Calculated properties

According to HSE06, the La–Si complex (La$_{Al}$–Si$_{Al}$) in alpha-Al$_2$O$_3$ (space group R$\bar{3}$c, #167) (minimum-energy configuration at every charge state) (remark: its two charges lie on unlike sites or axes; not checked against measurements) has a thermodynamic transition level ε(+1/-1) relative to the valence band maximum at a hydrostatic volumetric strain of -1.5% of 7.102 eV, a thermodynamic transition level ε(+1/-1) relative to the valence band maximum at a hydrostatic volumetric strain of +1.5% of 6.774 eV, a CTL (+1/-1) referenced to the valence band edge, -2% in-plane biaxial strain on (001) of 7.195 eV, a CTL (+1/-1) referenced to the valence band edge, +2% in-plane biaxial strain on (001) of 6.426 eV, a (+1/-1) charge transition level above the VBM at -1% strain under uniaxial stress along [100], most favorable defect orientation of 6.967 eV and a (+1/-1) charge transition level above the VBM at +1% strain under uniaxial stress along [100], most favorable defect orientation of 6.835 eV.
At the HSE06 level, the Al–N complex (Al$_{Ga}$–N$_{i}$) in wurtzite GaN (minimum-energy configuration at every charge state) (remark: not checked against measurements) shows a thermodynamic transition level ε(0/-1) relative to the valence band maximum at a hydrostatic volumetric strain of -1.5% of 2.407 eV, a thermodynamic transition level ε(0/-1) relative to the valence band maximum at a hydrostatic volumetric strain of +1.5% of 2.390 eV, a CTL (0/-1) referenced to the valence band edge, -2% in-plane biaxial strain on (001) of 2.498 eV, a (0/-1) charge transition level above the VBM at -1% strain under uniaxial stress along [100], most favorable defect orientation of 2.382 eV and a (0/-1) charge transition level above the VBM at +1% strain under uniaxial stress along [100], most favorable defect orientation of 2.347 eV.
At the HSE06 level, an In self-interstitial in zincblende InP (space group F$\bar{4}$3m, #216) (minimum-energy configuration at every charge state) shows a thermodynamic transition level ε(+2/+1) relative to the valence band maximum at a hydrostatic volumetric strain of -1.5% of 0.830 eV, a thermodynamic transition level ε(+2/+1) relative to the valence band maximum at a hydrostatic volumetric strain of +1.5% of 0.828 eV, a CTL (+2/+1) referenced to the valence band edge, -2% in-plane biaxial strain on (001) of 0.750 eV, a CTL (+2/+1) referenced to the valence band edge, +2% in-plane biaxial strain on (001) of 0.696 eV, a CTL (+2/+1) referenced to the valence band edge at -1% strain, uniaxial loading along [110] of 0.777 eV and a CTL (+2/+1) referenced to the valence band edge at +1% strain, uniaxial loading along [110] of 0.795 eV.
According to HSE06, the P–Sc complex (P$_{C}$–Sc$_{Si}$) in 4H-SiC (minimum-energy configuration at every charge state) (remark: not checked against measurements) has a thermodynamic transition level ε(+1/0) relative to the valence band maximum at a hydrostatic volumetric strain of -1.5% of 0.356 eV, a thermodynamic transition level ε(+1/0) relative to the valence band maximum at a hydrostatic volumetric strain of +1.5% of 0.328 eV, a CTL (+1/0) referenced to the valence band edge, -2% in-plane biaxial strain on (001) of 0.373 eV, a CTL (+1/0) referenced to the valence band edge, +2% in-plane biaxial strain on (001) of 0.168 eV, a (+1/0) charge transition level above the VBM at -1% strain under uniaxial stress along [100], most favorable defect orientation of 0.298 eV and a (+1/0) charge transition level above the VBM at +1% strain under uniaxial stress along [100], most favorable defect orientation of 0.292 eV.
According to HSE06, the La–N complex (La$_{Hf}$–N$_{O}$) in o-HfO$_2$ (space group Pca2$_1$, #29) (minimum-energy configuration at every charge state) (remark: the supercell may bias an open shell's anisotropy; not checked against measurements) has a thermodynamic transition level ε(+2/+1) relative to the valence band maximum at a hydrostatic volumetric strain of -1.5% of 1.830 eV, a thermodynamic transition level ε(+2/+1) relative to the valence band maximum at a hydrostatic volumetric strain of +1.5% of 1.827 eV, a CTL (+2/+1) referenced to the valence band edge, +2% in-plane biaxial strain on (001) of 1.774 eV, a CTL (+2/+1) referenced to the valence band edge at -1% strain, uniaxial loading along [100] of 1.817 eV and a CTL (+2/+1) referenced to the valence band edge at +1% strain, uniaxial loading along [100] of 1.836 eV.
At the HSE06 level, the Al–Ti complex (Al$_{Si}$–Ti$_{Hf}$) in zircon-type HfSiO$_4$ (minimum-energy configuration at every charge state) (remark: the supercell may bias an open shell's anisotropy; not checked against measurements) shows a thermodynamic transition level ε(0/-1) relative to the valence band maximum at a hydrostatic volumetric strain of -1.5% of 0.708 eV, a thermodynamic transition level ε(0/-1) relative to the valence band maximum at a hydrostatic volumetric strain of +1.5% of 0.715 eV, a CTL (0/-1) referenced to the valence band edge, -2% in-plane biaxial strain on (001) of 0.669 eV, a CTL (0/-1) referenced to the valence band edge, +2% in-plane biaxial strain on (001) of 0.727 eV, a (0/-1) charge transition level above the VBM at -1% strain under uniaxial stress along [100], most favorable defect orientation of 0.734 eV and a (0/-1) charge transition level above the VBM at +1% strain under uniaxial stress along [100], most favorable defect orientation of 0.750 eV.
At the HSE06 level, the Au–In complex (Au$_{Si}$–In$_{Si}$) in diamond cubic Si (minimum-energy configuration at every charge state) (remark: the spin is unsure) shows a thermodynamic transition level ε(+1/0) relative to the valence band maximum at a hydrostatic volumetric strain of -1.5% of 0.225 eV, a thermodynamic transition level ε(+1/0) relative to the valence band maximum at a hydrostatic volumetric strain of +1.5% of 0.218 eV, a (+1/0) transition level above the valence band maximum under -2% biaxial (001) in-plane strain, for the lowest-energy orientation of 0.216 eV, a (+1/0) transition level above the valence band maximum under +2% biaxial (001) in-plane strain, for the lowest-energy orientation of 0.110 eV, a (+1/0) charge transition level above the VBM at -1% strain under uniaxial stress along [110], most favorable defect orientation of 0.151 eV and a (+1/0) charge transition level above the VBM at +1% strain under uniaxial stress along [110], most favorable defect orientation of 0.219 eV.
At the HSE06 level, N on O's site next to Y on Ge's site in alpha-quartz GeO2 (space group P3121) (in its lowest form at each charge) (remark: the pair may not be bound; the supercell may bias an open shell's anisotropy; not checked against measurements) shows a thermodynamic transition level ε(-1/-2) relative to the valence band maximum at a hydrostatic volumetric strain of -1.5% of 3.572 eV, a thermodynamic transition level ε(-1/-2) relative to the valence band maximum at a hydrostatic volumetric strain of +1.5% of 3.674 eV, a CTL (-1/-2) referenced to the valence band edge, +2% in-plane biaxial strain on (001) of 3.806 eV, a (-1/-2) charge transition level above the VBM at -1% strain under uniaxial stress along [100], most favorable defect orientation of 3.597 eV and a (-1/-2) charge transition level above the VBM at +1% strain under uniaxial stress along [100], most favorable defect orientation of 3.669 eV.
According to HSE06, the Sc–vacancy complex (Sc$_{Al}$–Va$_{N}$) in 2H-AlN (minimum-energy configuration at every charge state) (remark: not checked against measurements) has a thermodynamic transition level ε(0/-1) relative to the valence band maximum at a hydrostatic volumetric strain of -1.5% of 4.261 eV, a thermodynamic transition level ε(0/-1) relative to the valence band maximum at a hydrostatic volumetric strain of +1.5% of 4.204 eV, a CTL (0/-1) referenced to the valence band edge, -2% in-plane biaxial strain on (001) of 4.321 eV, a CTL (0/-1) referenced to the valence band edge, +2% in-plane biaxial strain on (001) of 4.117 eV, a (0/-1) charge transition level above the VBM at -1% strain under uniaxial stress along [100], most favorable defect orientation of 4.259 eV and a (0/-1) charge transition level above the VBM at +1% strain under uniaxial stress along [100], most favorable defect orientation of 4.220 eV.
According to HSE06, the Be–C complex (Be$_{B}$–C$_{As}$) in cubic BAs (minimum-energy configuration at every charge state) (remark: not checked against measurements) has a thermodynamic transition level ε(0/-1) relative to the valence band maximum at a hydrostatic volumetric strain of -1.5% of 0.100 eV, a thermodynamic transition level ε(0/-1) relative to the valence band maximum at a hydrostatic volumetric strain of +1.5% of 0.122 eV, a (0/-1) transition level above the valence band maximum under -2% biaxial (001) in-plane strain, for the lowest-energy orientation of 0.024 eV, a (0/-1) charge transition level above the VBM at -1% strain under uniaxial stress along [110], most favorable defect orientation of 0.059 eV and a (0/-1) charge transition level above the VBM at +1% strain under uniaxial stress along [110], most favorable defect orientation of 0.081 eV.
At the HSE06 level, Zr on La's site next to interstitial O in hexagonal La2O3 (space group P-3m1) (in its lowest form at each charge) (remark: the supercell may bias an open shell's anisotropy; not checked against measurements) shows a thermodynamic transition level ε(+2/+1) relative to the valence band maximum at a hydrostatic volumetric strain of -1.5% of 0.497 eV, a thermodynamic transition level ε(+2/+1) relative to the valence band maximum at a hydrostatic volumetric strain of +1.5% of 0.571 eV, a CTL (+2/+1) referenced to the valence band edge, -2% in-plane biaxial strain on (001) of 0.451 eV, a CTL (+2/+1) referenced to the valence band edge, +2% in-plane biaxial strain on (001) of 0.504 eV, a (+2/+1) charge transition level above the VBM at -1% strain under uniaxial stress along [100], most favorable defect orientation of 0.485 eV and a (+2/+1) charge transition level above the VBM at +1% strain under uniaxial stress along [100], most favorable defect orientation of 0.517 eV.
At the HSE06 level, the Li–N complex (Li$_{Mg}$–N$_{O}$) in MgO (space group Fm$\bar{3}$m, #225) (minimum-energy configuration at every charge state) (remark: the supercell may bias an open shell's anisotropy; not checked against measurements) shows a thermodynamic transition level ε(0/-1) relative to the valence band maximum at a hydrostatic volumetric strain of -1.5% of 1.715 eV, a thermodynamic transition level ε(0/-1) relative to the valence band maximum at a hydrostatic volumetric strain of +1.5% of 1.696 eV, a (0/-1) transition level above the valence band maximum under -2% biaxial (001) in-plane strain, for the lowest-energy orientation of 1.678 eV, a (0/-1) transition level above the valence band maximum under +2% biaxial (001) in-plane strain, for the lowest-energy orientation of 1.662 eV, a (0/-1) charge transition level above the VBM at -1% strain under uniaxial stress along [110], most favorable defect orientation of 1.702 eV and a (0/-1) charge transition level above the VBM at +1% strain under uniaxial stress along [110], most favorable defect orientation of 1.692 eV.
At the HSE06 level, the Ag–Ga complex (Ag$_{Zn}$–Ga$_{Zn}$) in wurtzite ZnO (minimum-energy configuration at every charge state) (remark: not checked against measurements) shows a thermodynamic transition level ε(+1/0) relative to the valence band maximum at a hydrostatic volumetric strain of -1.5% of 0.792 eV, a thermodynamic transition level ε(+1/0) relative to the valence band maximum at a hydrostatic volumetric strain of +1.5% of 0.790 eV, a CTL (+1/0) referenced to the valence band edge, +2% in-plane biaxial strain on (001) of 0.914 eV, a (+1/0) charge transition level above the VBM at -1% strain under uniaxial stress along [100], most favorable defect orientation of 0.768 eV and a (+1/0) charge transition level above the VBM at +1% strain under uniaxial stress along [100], most favorable defect orientation of 0.810 eV.